First-principles data

Q: What does r2SCAN meta-GGA give for orthorhombic B2 Ti2 Zn1 (Cmmm)?
A: The ħω_p (r²SCAN) is 3.68 eV, the ρ(300 K) for 8 nm × 8 nm wire from r2SCAN is 26.0 micro-ohm cm, the phonon-limited resistivity at 77 K from the Ziman formula (r2SCAN) is 0.97 micro-ohm cm, the Drude relaxation time at 300 K (r2SCAN) is 24.5 fs, the temperature coefficient of the phonon-limited resistivity at 300 K is 0.473 % per K and the resistivity anisotropy ρ_max/ρ_min (r2SCAN) is 1.55.

Q: What does r2SCAN meta-GGA give for orthorhombic Pd5 Y3 (Cmcm)?
A: The ħω_p (r²SCAN) is 3.43 eV, the ρ(300 K) for 8 nm × 8 nm wire from r2SCAN is 40.4 micro-ohm cm, the phonon-limited resistivity at 77 K from the Ziman formula (r2SCAN) is 4.40 micro-ohm cm, the Drude relaxation time at 300 K (r2SCAN) is 19.3 fs, the r2SCAN phonon-limited TCR at 300 K is 0.346 % per K and the ratio of the largest to the smallest principal resistivity is 1.48.

Task: estimate the the bands' velocities (r2SCAN, with PBEsol's spin-orbit correction) result for Ta6Mo5Ir (Immm).
Answer: ħω_p (r²SCAN) 5.24 eV

Task: estimate the r2SCAN meta-GGA result for B2 ScCd.
Answer: ħω_p (r²SCAN) 4.40 eV, ρ(300 K) for 8 nm × 8 nm wire from r2SCAN 27.9 micro-ohm cm, phonon-limited resistivity at 77 K from the Ziman formula (r2SCAN) 3.28 micro-ohm cm, Drude relaxation time at 300 K (r2SCAN) 13.8 fs, temperature coefficient of the phonon-limited resistivity at 300 K 0.355 % per K and resistivity anisotropy ρ_max/ρ_min (r2SCAN) 1.00

Q: What does r2SCAN meta-GGA give for monoclinic Cu1 Ge2 Zr2 (C2/m)?
A: The ħω_p (r²SCAN) is 3.23 eV, the ρ(300 K) for 8 nm × 8 nm wire from r2SCAN is 55.1 micro-ohm cm, the phonon-limited resistivity at 77 K from the Ziman formula (r2SCAN) is 6.04 micro-ohm cm, the Drude relaxation time at 300 K (r2SCAN) is 11.5 fs, the r2SCAN phonon-limited TCR at 300 K is 0.365 % per K and the ratio of the largest to the smallest principal resistivity is 1.91.

Q: What does r2SCAN meta-GGA give for orthorhombic Cu5 Ni5 Y2 (Pmmm)?
A: The ħω_p (r²SCAN) is 3.79 eV, the ρ(300 K) for 8 nm × 8 nm wire from r2SCAN is 16.8 micro-ohm cm, the phonon contribution to the electrical resistivity at 77 K (Ziman formula) is 2.53 micro-ohm cm, the Drude relaxation time at 300 K (r2SCAN) is 21.2 fs, the r2SCAN phonon-limited TCR at 300 K is 0.363 % per K and the resistivity anisotropy ρ_max/ρ_min (r2SCAN) is 2.67.

Task: estimate the r2SCAN meta-GGA result for BaPd5Ge3 (Cmcm).
Answer: ħω_p (r²SCAN) 3.19 eV, ρ(300 K) for 8 nm × 8 nm wire from r2SCAN 49.1 micro-ohm cm, phonon-limited resistivity at 77 K from the Ziman formula (r2SCAN) 8.96 micro-ohm cm, Drude relaxation time at 300 K (r2SCAN) 10.2 fs, r2SCAN phonon-limited TCR at 300 K 0.350 % per K and resistivity anisotropy ρ_max/ρ_min (r2SCAN) 1.80

Task: estimate the the bands' velocities (r2SCAN, with PBEsol's spin-orbit correction) result for monoclinic Pb5 Se6 (C2/m).
Answer: ħω_p (r²SCAN) 2.06 eV

Q: What does r2SCAN meta-GGA give for tetragonal Ga4 Pt1 Si2 Tb2 (I4/mmm)?
A: The ħω_p (r²SCAN) is 4.72 eV, the ρ(300 K) for 8 nm × 8 nm wire from r2SCAN is 37.1 micro-ohm cm, the phonon-limited resistivity at 77 K from the Ziman formula (r2SCAN) is 5.46 micro-ohm cm, the Drude relaxation time at 300 K (r2SCAN) is 6.5 fs, the temperature coefficient of the phonon-limited resistivity at 300 K is 0.363 % per K and the resistivity anisotropy ρ_max/ρ_min (r2SCAN) is 3.21.

Task: estimate the r2SCAN meta-GGA result for rhombohedral Lu4 S3 (R-3m).
Answer: ħω_p (r²SCAN) 2.55 eV, ρ(300 K) for 8 nm × 8 nm wire from r2SCAN 88.4 micro-ohm cm, phonon-limited resistivity at 77 K from the Ziman formula (r2SCAN) 12.95 micro-ohm cm, Drude relaxation time at 300 K 11.4 fs, r2SCAN phonon-limited TCR at 300 K 0.353 % per K and resistivity anisotropy ρ_max/ρ_min (r2SCAN) 1.83

Q: What does r2SCAN meta-GGA give for PmMg (Pm-3m)?
A: The ħω_p (r²SCAN) is 3.43 eV, the ρ(300 K) for 8 nm × 8 nm wire from r2SCAN is 72.3 micro-ohm cm, the phonon-limited resistivity at 77 K from the Ziman formula (r2SCAN) is 12.23 micro-ohm cm, the Drude relaxation time at 300 K (r2SCAN) is 6.8 fs, the temperature coefficient of the phonon-limited resistivity at 300 K is 0.349 % per K and the resistivity anisotropy ρ_max/ρ_min (r2SCAN) is 1.00.

Task: estimate the the bands' velocities (r2SCAN, with PBEsol's spin-orbit correction) result for orthorhombic Ca1 La1 Sn2 (Amm2).
Answer: ħω_p (r²SCAN) 2.41 eV

Q: What does r2SCAN meta-GGA give for monoclinic Au2 Ca5 (C2/c)?
A: The ħω_p (r²SCAN) is 3.01 eV, the ρ(300 K) for 8 nm × 8 nm wire from r2SCAN is 54.3 micro-ohm cm, the phonon-limited resistivity at 77 K from the Ziman formula (r2SCAN) is 8.01 micro-ohm cm, the Drude relaxation time at 300 K is 14.4 fs, the r2SCAN phonon-limited TCR at 300 K is 0.344 % per K and the resistivity anisotropy ρ_max/ρ_min (r2SCAN) is 1.26.

Task: estimate the r2SCAN meta-GGA result for Pu2C3-type thorium sesquicarbide.
Answer: ħω_p (r²SCAN) 2.23 eV, ρ(300 K) for 8 nm × 8 nm wire from r2SCAN 160.1 micro-ohm cm, phonon-limited resistivity at 77 K from the Ziman formula (r2SCAN) 15.31 micro-ohm cm, Drude relaxation time at 300 K (r2SCAN) 7.7 fs, temperature coefficient of the phonon-limited resistivity at 300 K 0.400 % per K and resistivity anisotropy ρ_max/ρ_min (r2SCAN) 1.00

Q: What does r2SCAN meta-GGA give for orthorhombic ordered Cu₂Se₂.₅S₀.₅ (Pmmn)?
A: The ħω_p (r²SCAN) is 3.08 eV, the ρ(300 K) for 8 nm × 8 nm wire from r2SCAN is 79.8 micro-ohm cm, the phonon-limited resistivity at 77 K from the Ziman formula (r2SCAN) is 17.39 micro-ohm cm, the Drude relaxation time at 300 K (r2SCAN) is 6.0 fs, the temperature coefficient of the phonon-limited resistivity at 300 K is 0.348 % per K and the resistivity anisotropy ρ_max/ρ_min (r2SCAN) is 1.54.

Q: What does r2SCAN meta-GGA give for YRh3C (Pm-3m)?
A: The ħω_p (r²SCAN) is 1.96 eV, the ρ(300 K) for 8 nm × 8 nm wire from r2SCAN is 175.1 micro-ohm cm, the phonon contribution to the electrical resistivity at 77 K (Ziman formula) is 4.05 micro-ohm cm, the Drude relaxation time at 300 K (r2SCAN) is 50.9 fs, the r2SCAN phonon-limited TCR at 300 K is 0.377 % per K and the resistivity anisotropy ρ_max/ρ_min (r2SCAN) is 1.00.

Q: What does the bands' velocities (r2SCAN, with PBEsol's spin-orbit correction) give for orthorhombic Be1 Hf3 N1 (Cmcm)?
A: The ħω_p (r²SCAN) is 3.67 eV.

Task: estimate the the bands' velocities (r2SCAN, with PBEsol's spin-orbit correction) result for orthorhombic Al2 Ta1 (Pnma).
Answer: ħω_p (r²SCAN) 3.79 eV

Q: What does the bands' velocities (r2SCAN, with PBEsol's spin-orbit correction) give for hexagonal Hf2 In1 P1 (P6₃/mmc)?
A: The ħω_p (r²SCAN) is 3.02 eV.

Task: estimate the r2SCAN meta-GGA result for orthorhombic Ni3 Rh1 Si4 (Pmn2₁).
Answer: ħω_p (r²SCAN) 3.91 eV, ρ(300 K) for 8 nm × 8 nm wire from r2SCAN 24.6 micro-ohm cm, phonon contribution to the electrical resistivity at 77 K (Ziman formula) 4.43 micro-ohm cm, Drude relaxation time at 300 K (r2SCAN) 11.4 fs, r2SCAN phonon-limited TCR at 300 K 0.369 % per K and resistivity anisotropy ρ_max/ρ_min (r2SCAN) 3.12

Task: estimate the the bands' velocities (r2SCAN, with PBEsol's spin-orbit correction) result for MnP-type tungsten phosphide (Pnma).
Answer: ħω_p (r²SCAN) 3.55 eV

Task: estimate the the bands' velocities (r2SCAN, with PBEsol's spin-orbit correction) result for Nb2SnB (P63/mmc).
Answer: ħω_p (r²SCAN) 4.65 eV

Task: estimate the the bands' velocities (r2SCAN, with PBEsol's spin-orbit correction) result for tetragonal Ag5 Mg6 Tl1 (P4/mmm) (spin-orbit: if heavy).
Answer: ħω_p (r²SCAN) 7.00 eV

Q: What does r2SCAN meta-GGA give for Th7Ir3 (P63mc)?
A: The ħω_p (r²SCAN) is 1.99 eV, the ρ(300 K) for 8 nm × 8 nm wire from r2SCAN is 280.0 micro-ohm cm, the phonon-limited resistivity at 77 K from the Ziman formula (r2SCAN) is 59.85 micro-ohm cm, the Drude relaxation time at 300 K (r2SCAN) is 4.7 fs, the r2SCAN phonon-limited TCR at 300 K is 0.339 % per K and the ratio of the largest to the smallest principal resistivity is 1.15.